r2SCAN predicts that NiRh2Ir [Pmmm] has a Rh–Rh nearest-neighbor distance of 2.58 Å and a closest Ni–Ir contact distance of 2.63 Å.
r2SCAN+U+rVV10 gives FeAgNaCl5 [C2/c] a closest Fe–Cl contact distance of 2.19 Å, a closest Ag–Cl contact distance of 2.42 Å and a closest Na–Cl contact distance of 2.62 Å.
r2SCAN+rVV10 predicts that Sn2LaSb [P4/mmm] has a closest La–Sb contact distance of 3.31 Å and a Sn–Sn nearest-neighbor distance of 3.31 Å.
r2SCAN gives Ta8Al [I4/mmm] a closest Ta–Al contact distance of 2.84 Å and a Ta–Ta nearest-neighbor distance of 2.84 Å.
r2SCAN+rVV10 predicts that InYCs2I6 [Fm-3m] has a closest Y–I contact distance of 3.00 Å, a closest In–I contact distance of 3.25 Å and a closest Cs–I contact distance of 4.42 Å.
r2SCAN predicts that NbBO4 [I-4] has a closest B–O contact distance of 1.46 Å and a closest Nb–O contact distance of 1.83 Å.
r2SCAN+rVV10 predicts that Y2LiTe3 [Immm] has a closest Li–Te contact distance of 2.98 Å and a closest Y–Te contact distance of 3.05 Å.
r2SCAN gives Al6Ga2Mg [C2/m] an Al–Al nearest-neighbor distance of 2.79 Å, a closest Ga–Al contact distance of 2.81 Å and a closest Mg–Ga contact distance of 2.84 Å.
r2SCAN gives MoCrIr2 [Pmm2] a closest Cr–Ir contact distance of 2.66 Å and a closest Mo–Ir contact distance of 2.67 Å.
r2SCAN+rVV10 gives Ag2RuBa8 [C2/m] an Ag–Ag nearest-neighbor distance of 2.87 Å, a closest Ba–Ru contact distance of 2.90 Å and a closest Ba–Ag contact distance of 3.31 Å.
r2SCAN+U gives CsNp2O7 [Pm] a closest Np–O contact distance of 1.80 Å and a closest Cs–O contact distance of 2.98 Å.
r2SCAN gives Ti3RhZn2 [P4mm] a closest Ti–Rh contact distance of 2.59 Å, a closest Rh–Zn contact distance of 2.66 Å and a closest Ti–Zn contact distance of 2.72 Å.
r2SCAN gives Cs3B3O4(OH)4·2H2O [Cmc21] a closest H–O contact distance of 0.97 Å, a closest B–O contact distance of 1.36 Å and a closest Cs–O contact distance of 2.88 Å.
r2SCAN gives beta-MoGe2 [I4/mmm] a Ge–Ge nearest-neighbor distance of 2.65 Å and a closest Mo–Ge contact distance of 2.69 Å.
r2SCAN+U predicts that Mn2C3O9 [P-1] has a closest C–O contact distance of 1.24 Å and a closest Mn–O contact distance of 1.87 Å.
r2SCAN predicts that NiMg2 [I4/mcm] has a closest Mg–Ni contact distance of 2.63 Å.